DFT results

[r2SCAN] AuAl2 (purple gold) (No. 225), bound He–vacancy pair, with the vacancy on the Al site,, He coordination: 7 Al + 6 Au: shortest He-Al distance = 2.61 Å, shortest He-Au distance = 2.96 Å, distance of He from the nearest ideal Al site (a vacated one) = 2.47 Å